First-principles data

We ran r2SCAN on an O atom (bonded to 2 In and 2 Zn at 1.93 to 2.25 Å) in amorphous InGaZnO4 (defect-free, quenched sample 7) (remark: such values missed their lab check; a learned potential made the glass) and found that its oxygen-17 quadrupolar coupling C_Q is 1.84 MHz and its EFG asymmetry parameter η is 0.42.